First-principles data

amorphous Ga-Zn-O with Ga:Zn = 1:5, O atom (of a hydroxyl; neighbours Zn at 1.92 Å (which has 4 O), Zn at 2.07 Å (4 O), Zn at 2.09 Å (4 O); H at 0.997 Å; 1.0 Å from the defect) at interstitial H (charge +1; as a hydroxyl; nearest metals Zn at 2.3 Å, Zn at 2.4 Å, Zn at 2.5 Å, Zn at 2.7 Å and Zn at 3.0 Å), 1 eV broadening, energy scale calibrated to ZnO's measured peak / LAK with a full core hole on r²SCAN geometries (remark: not checked against measurements; a learned potential made the glass) / O K-edge XAS peak cross-section (1st of 2 peaks): 1.44 Mb / oxygen K-edge photoabsorption cross section at peak 2 of 2: 0.44 Mb
clean monoclinic HfO2(001) surface, Si atom (bonded to 2 N and 2 C) of intact adsorbed SiMe2(NMe2)2, coverage 0.95 per nm² / r²SCAN+rVV10 (remark: the surface is metastable, as it has a lower form; a bond of the surface opens) / minimum Si–N bond length: 1.71 Å / largest bond length d(Si–N): 1.84 Å / minimum Si–C bond length: 1.86 Å / largest bond length d(Si–C): 1.87 Å / z coordinate relative to the highest non-hydrogen atom of the slab without adsorbate: 2.8 Å
Ni2Al3 (P-3m1, No. 164), Ti diffusing by the vacancy mechanism, on Al's site, paired with a vacancy of Al / RPBE on r²SCAN geometries (remark: the same calculation in r2SCAN missed its lab check; an upper bound) / activation energy for diffusion with a frozen-in vacancy concentration: 0.60 eV
Re at an Cu site in a-Cu50Ta50, mean over sites / RPBE on r²SCAN geometries (remark: the same calculation in r2SCAN missed its lab check; a learned potential made the glass; only 2 sites gave a value; sites were chosen for an easy hop of the host's atom) / vacancy-assisted diffusion activation energy measured from the Cu self-diffusion value (difference of migration barriers, less the binding to the vacancy): 0.08 eV
amorphous In2O3, H atom (neighbours In at 2.11 Å (which has 6 O), In at 2.20 Å (5 O), In at 2.40 Å (5 O); nearest O at 2.44 and 2.61 Å) at interstitial H (charge -1; as H on metal; nearest metals In at 2.1 Å, In at 2.2 Å, In at 2.4 Å, In at 2.5 Å and In at 3.2 Å) / HSE06 on r²SCAN geometries (remark: such values missed their lab check, which had only other elements; a learned potential made the glass; usually not the lowest form at this charge; includes a lasting rearrangement of the glass) / ²H quadrupolar coupling constant (C_Q): -0.020 MHz / EFG tensor asymmetry: 0.20
amorphous oxide with a metal composition of In:Ga:Zn = 1:3:6, O atom (bonded to 2 Ga and 2 Zn; 3.80 Å from the defect) at interstitial H (charge +1; as a hydroxyl; nearest metals Zn at 2.3 Å, Ga at 2.5 Å, Ga at 2.6 Å, Zn at 2.7 Å and Ga at 3.1 Å) / r²SCAN (remark: not checked against measurements; a learned potential made the glass; without the cell's charged background, about 0.2 eV higher per unit of positive charge; with the core hole its sign may differ) / initial-state contribution to the O 1s binding energy shift from the average over O atoms in the defect-free film: 1.11 eV / initial-state contribution to the O 1s binding energy shift, referenced to the same atom with no defect present: 0.27 eV
the reaction CH2CH(CH2)O* → CH2CH(CH)O* + H* on Ir(100) / RPBE//rev-vdW-DF2 (remark: not checked against measurements) / reaction energy at infinite separation of the adsorbed species: 0.01 eV
gaseous GeCl2(NMe2), name: dichloro(dimethylamido)germanium / ωB97M-V//ωB97X-D3(BJ) (remark: spin-contaminated) / N 2p component of the MO emptied upon vertical ionization: 48 % / Cl 3p component of the MO emptied upon vertical ionization: 13 % / Ge 4s component of the MO emptied upon vertical ionization: 12 % / Ge 4p component of the MO emptied upon vertical ionization: 12 % / H 1s component of the MO emptied upon vertical ionization: 10 %
reaction Ni(CH2CHCH2)(Cp)* → Ni(cyclo[CCHCHCHCH])(CH2CHCH2)* + H* on Ni/Si-terminated NiSi(111) precovered with 7.8 Ni per nm², 1.16 nm² cell / RPBE//rev-vdW-DF2 / saddle-point energy with respect to the gaseous reactant: -0.72 eV
silylated SiO2 (α-cristobalite, (101) face) with 2.4 –OSi(CH₃)₃ and 2.4 residual OH per nm², C atom (in a molecule with no bond to the surface; bonded to H and 2 C) of intact adsorbed 2,2,6,6-tetramethyl-3,5-heptanedione (enol), coverage 0.61 per nm² / r²SCAN+rVV10 (remark: one of several forms of this termination) / carbon–hydrogen bond length: 1.08 Å / minimum C–C bond length: 1.37 Å / maximum bond distance r_max(C–C): 1.43 Å / z coordinate relative to the highest non-hydrogen atom of the slab without adsorbate: 1.3 Å
gaseous Si(OtBu)3, name: tris(tert-butoxo)silicon / binary-encounter-Bethe (BEB) theory on G0W0 levels//ωB97X-D3(BJ) (remark: not checked against measurements) / σ_ion (total, electron impact, 50 eV): 40.7 Å² / σ_ion (total, electron impact, 70 eV): 43.4 Å² / σ_ion (total, electron impact, 100 eV): 42.4 Å² / σ_ion (total, electron impact, 200 eV): 33.8 Å² / σ_ion (total, electron impact, 500 eV): 19.9 Å² / σ_ion (total, electron impact, 1000 eV): 12.1 Å²
ditantalum nitride (Ta2N) (P-31m, No. 162), diffusion of interstitial Rh / r²SCAN (remark: not checked against measurements; a lower, disordered structure isn't counted) / activation energy for migration within the (001) plane: 1.36 eV / E_m (3D): 2.38 eV / solution energy at the highest saddle point, relative to bulk Rh: 6.89 eV
initially unpassivated, dimerized germanium (100) in the buckled p(2×2) structure, after adsorbing 9.4 chlorine atoms per nm², reaction 1/2 Cl2(g) → Cl(surface), 1.28 nm² cell / r²SCAN+rVV10 (remark: this method missed its lab check on metals; a rebuilt layer, which a real surface needn't reach) / mean ΔE_rxn from zero up to this coverage: -1.92 eV / mean energy of reaction for raising the coverage from 7.8 per nm² to this value: -1.60 eV
uncovered (111) face of rhodium, C atom (in C6H18HfN3; bonded to 3 H and N; C-N 1.47 Å; one of 5 alike) of the adsorbed product of the step Hf(NMe2)4 → Hf(NMe2)3* + NMe2*, coverage 1.01 per nm² / r²SCAN ΔSCF on r²SCAN+rVV10 geometries (remark: not checked against measurements; the product may have lower forms) / core-level C 1s binding-energy shift (relative to C bonded to 3 H and N in gaseous Hf(NMe2)4, a mean over 8 such atoms, after adding the adsorbate-free surface's work function): -0.40 eV / initial-state part of the C 1s shift (relative to C bonded to 3 H and N in gaseous Hf(NMe2)4, a mean over 8 such atoms, after adding the adsorbate-free surface's work function): 1.98 eV / final-state (screening) part of the C 1s shift (relative to C bonded to 3 H and N in gaseous Hf(NMe2)4, a mean over 8 such atoms, after adding the adsorbate-free surface's work function): -2.38 eV
one oxygen atom introduced into the amorphous Ta50C25N25 structure, mean over cells, most stable site half filled in equilibrium with ideal triplet O2 gas / PBEsol on rescaled r²SCAN geometries (remark: not checked against measurements; a most stable site has a host atom moved to another place, and a lower one may have been missed; a learned potential made the glass) / log₁₀(P_gas/1 bar) at T = 25 °C: -125.1 / log₁₀(P_gas/1 bar) at T = 100 °C: -98.0 / log₁₀(P_gas/1 bar) at T = 400 °C: -50.1
CH3CHOH adsorbed on the (0001) surface of Ru precovered with 1.9 chd per nm², 1.59 nm² cell, chd: 1,3-cyclohexadiene / r²SCAN+rVV10//rev-vdW-DF2 (remark: the same calculation in rev-vdW-DF2 missed its lab check on clean surfaces) / ΔE_f (vs. CH4(g), H2O(g), H2(g)): 1.56 eV
Sn(NMe2)4 adsorbed on a free monolayer of WS2, coverage 0.72 per nm², intact / r²SCAN+rVV10 / energy cost of deforming the surface to its adsorbed geometry: 0.00 eV / deformation energy of the adsorbate: 0.14 eV / E_int between the deformed adsorbate and surface: -0.86 eV / nonlocal dispersion contribution to the adsorption energy: -0.65 eV
H abstraction from N2H4* forming NH2NH* and H* on Mo(321) functionalized with 1.8 acac per nm², 1.67 nm² cell, acac: acetylacetonate / optB88-vdW//rev-vdW-DF2 (remark: the same calculation in rev-vdW-DF2 missed its lab check on clean surfaces' barriers; the layer has a lower arrangement that the search missed; the clean surface's cell may differ in width) / difference in gas-referenced transition-state energy between the covered and clean surfaces (covered − clean): 0.03 eV
bare Pt(111), O atom (in CO; bonded to C) of the adsorbed product of the step Ni(CO)4 → Ni(CO)3* + CO*, coverage 0.94 per nm² / RPBE ΔSCF on r²SCAN+rVV10 geometries (remark: not checked against measurements; the program warned about the relaxation's electronic state; the product may have lower forms) / O 1s BE shift (after adding the work function of the surface without adsorbates, reference: O attached to C in Ni(CO)4 vapor): -4.16 eV
fragmentation SiIN(CH3)2(a) → N(CH3)2(a) + SiI(a) on (210)-oriented HfSi with silicon termination (axis convention b < c < a) / rev-vdW-DF2 (remark: not checked against measurements) / reaction energy at infinite separation of the adsorbed species: 0.50 eV
4H-SiC (P63mc), P on C's site next to a vacancy of C, on the hexagonal site of C and the hexagonal site of C, net spin 1 μB at charge 0 and 0 μB at charge -1 / HSE06 (remark: one charge is never the lowest (negative U)) / acceptor level (-/0) above E_v: 2.19 eV / acceptor level (-/0) below E_c: 0.95 eV
m-zirconia, Si-Ca pair (Si_Zr–Ca_Zr), charge -2, atom: Si with 4 O at 1.62 to 1.70 Å, part of the defect / r²SCAN / ground-state q_Bader(Si): 3.16 e
Si3N4 on (001) silicon, N atom (bonded to 3 Si at 1.74 to 1.79 Å; 2.7 Å from the defect's centre; 0.4 Å into the Si from the interface) at an N vacancy with added 2 F (charge 0; spin moment 1 μB; at the interface) in a stack / PBEsol ΔSCF on HSE06 geometries (remark: atoms' shifts narrowly missed their lab check; one small model of the interface) / initial-state contribution to the N 1s core-level shift relative to the same atom without the defect: -0.07 eV / ΔE_B^final(N 1s), screening term only, vs. the same atom without the defect: 0.07 eV
In-doped MgZnO2 (Pmc2₁), 12.5% In_Mg, 2.6×10²¹ cm⁻³, ordered alloy, periodic array of neutral dopants, at the undoped r2SCAN lattice, no spin-orbit coupling / HSE06 on r²SCAN geometries (remark: not checked against measurements; the mass is rough, as the band is strongly mixed) / doped-to-undoped band velocity ratio at the Fermi surface, corrected for supercell band folding: 0.95